Simulation summary

amorphous oxide of In and Ga in the atomic ratio 1:2, In atom (bonded to 6 O; 3.98 Å from the defect) at an O vacancy holding one H (charge -1; as H on metal; the missing O was bonded to 1 In and 2 Ga; nearest metals Ga at 1.7 Å, Ga at 1.9 Å, In at 2.2 Å, In at 3.2 Å and Ga at 3.5 Å) | r2SCAN (remark: not checked against measurements; a learned potential made the glass; the structure isn't a minimum in HSE06; metals trap two of the electrons, and in HSE06 such forms are almost never as stable as charge +1; without the cell's charged background, about 0.2 eV higher per unit of positive charge; with the core hole its sign may differ) | initial-state In 1s binding-energy shift (relative to its element's mean in the defect-free film): -0.38 eV | initial-state In 1s binding-energy shift (relative to the same atom without the defect): 0.12 eV
amorphous indium gallium zinc oxide with an atomic ratio of In:Ga:Zn = 2:3:1, In atom (bonded to 7 O; to 6 O without the defect; 3.39 Å from the defect) at interstitial H (charge +1; as a hydroxyl; nearest metals Ga at 2.5 Å, In at 2.6 Å, In at 2.8 Å, In at 2.8 Å and In at 3.1 Å) | r2SCAN (remark: not checked against measurements; a learned potential made the glass; without the cell's charged background, about 0.2 eV higher per unit of positive charge; with the core hole its sign may differ) | initial-state In 1s binding-energy shift (relative to its element's mean in the defect-free film): 0.25 eV | initial-state In 1s binding-energy shift (relative to the same atom without the defect): 0.02 eV